Simulation summary

MgZrCd (space group P4/nmm)
functional: DFT (r2SCAN)
near-Fermi-level density of states (DOS, window half-width ≈ 0.2 eV): 0.551 states/eV per atom
Voigt–Reuss–Hill shear modulus: 36.94 GPa
VRH-averaged elastic modulus E: 93.42 GPa
single-crystal elastic constant C11: 121.4 GPa
single-crystal elastic constant C12: 25.29 GPa
single-crystal elastic constant C13: 54.64 GPa